CuInxSc1−xO2 (x = 0.733) [R-3m], disordered solid solution; r2SCAN; cell volume per atom: 13.4 Å³ per atom
LiMg4Os2H13 [P63/mmc], (10-10) surface, ending in half a plane of Mg4H6 over 4 H; r2SCAN; surface energy σ: 0.52 J/m²
rock salt rubidium hydride [Fm-3m], interstitial rubidium (Rb_{i}), in equilibrium with the host's decomposition products; r2SCAN+rVV10 with HSE06 band edges; charge-state +1 formation energy (EF at the VB maximum): -0.71 eV; charge-state 0 formation energy (EF at the VB maximum): 3.06 eV
ZrTiN2 [R-3m], (10-11) surface, ending in half a plane of Ti over N; r2SCAN; WF: 3.30 eV
VNbO5(101) surface [Pnma], terminated by O over 2 O and V, from the bulk band edges; r2SCAN; CBM depth below vacuum: 7.05 eV
Nb2NiRuSn2 [I-42d], self-trapped hole; r2SCAN (remark: no self-trapped carrier was found); energy gain upon self-trapping: 0.00 eV
terbium tantalate [C2/c], terbium on the tantalum site (TbTa); r2SCAN with HSE06 band edges (remark: further charges may be stable); N_unpaired (excluding 4f, q = 0): 0.00; N_unpaired (excluding 4f, q = -1): 1; N_unpaired (excluding 4f, q = -2): 0.00
germanium-III(100) surface, terminated by Ge over Ge, Ge and Ge; r2SCAN; E − E_VBM of occupied surface states: 0.36 eV; lowest empty surface level below the bottom of the conduction band: 0.17 eV; isotropic surface stress f (tensile positive): -0.2 N/m